Simulation summary

PBEsol+DMFT gives tetragonal TaRu (biaxial ε$_∥$ = +0.5%, (100) plane) a max. long-lived d moment (PM state) of 0.092 μ_B, a max. instantaneous d moment of 1.502 μ_B and a QP mass enhancement of 1.074.